Simulation summary

Q: What does r2SCAN+rVV10 shifted to the HSE06 gap give for PbCdCl4 (C2/m)?
A: The refractive index at 589 nm nearly normal to the bc plane is 1.95, the refractive index for 589 nm light polarised parallel to the b-axis is 2.03 and the refractive index n for 589 nm light polarised at 7° to the c axis is 2.07.

Task: estimate the r2SCAN+rVV10 shifted to the HSE06 gap result for monoclinic C₄H₇BrINS₂ (Cc).
Answer: refractive index n for 589 nm light polarised at 62° to the c axis 1.91, refractive index for 589 nm light polarised parallel to the b-axis 2.18 and n(589 nm) at 27° from the a axis 2.29

Q: What does r2SCAN shifted to the HSE06 gap give for monoclinic CuTi₂O₂(PO₄)₂ (P2₁/c)?
A: The n(589 nm) at 50° from the a axis is 1.81, the refractive index for 589 nm light polarised parallel to the b-axis is 1.88 and the refractive index n for 589 nm light polarised at 22° to the c axis is 2.01.

Q: What does r2SCAN shifted to the HSE06 gap give for monoclinic Cd₂RuF₈ (C2/m)?
A: The refractive index n_c at 589 nm is 1.63, the refractive index for 589 nm light polarised parallel to the b-axis is 1.67 and the refractive index along the a axis at 589 nm is 1.68.

Q: What does r2SCAN shifted to the HSE06 gap give for triclinic Ca₈Zn₄Ge₅Si₃O₂₈ (P1)?
A: The refractive index n for 589 nm light polarised at 29° to the c axis is 1.73, the n(589 nm) at 7° from the a axis is 1.74 and the refractive index at 589 nm for light polarized at 52° to b is 1.75.

Q: What does r2SCAN shifted to the HSE06 gap give for trigonal Rb₃Am(PO₄)₂ (P3̄m1)?
A: The refractive index perpendicular to the c axis at 589 nm is 1.62 and the refractive index n_c at 589 nm is 1.61.

Task: estimate the r2SCAN shifted to the HSE06 gap result for PrRuO3 (Pnma).
Answer: refractive index along the a axis at 589 nm 2.79, refractive index for 589 nm light polarised parallel to the b-axis 2.14 and refractive index n_c at 589 nm 2.95

Task: estimate the r2SCAN shifted to the HSE06 gap result for tetragonal ordered Cd₀.₅Zn₀.₅O (P4̄m2).
Answer: refractive index perpendicular to the c axis at 589 nm 2.19 and refractive index n_c at 589 nm 2.34